We ran PET-OMat-S (machine-learned potential) on monoclinic HgSbTeI (space group #8) and found that its shear modulus (Hill average) is 8.02 GPa, its Young's modulus (Hill average) is 20.19 GPa, its Poisson's ratio (Hill average) is 0.259, its longitudinal speed of sound in a polycrystal is 1.994 km/s, its transverse speed of sound in a polycrystal is 1.138 km/s and its elastic Debye temperature is 111.3 K.

When Ag8CuIn5 (space group P3m1) is calculated with TASK, the density of states within about 0.4 eV of the Fermi level is 0.284 states/eV per atom.

When a sheet of triclinic cobalt(II) hexafluoroantimonate (space group #2) (2-layer-thick film) is calculated with hybrid DFT (HSE06), the largest spin moment on one atom is 2.747 μB.

When an In(Ga) center in tetragonal iron gallium silicide Fe6GaSi (space group #123) (site fraction 1/4) is calculated with SOGGA11 (remark: doubtful: it includes the strain energy of another functional's geometry), the substitution energy is 1.3 eV.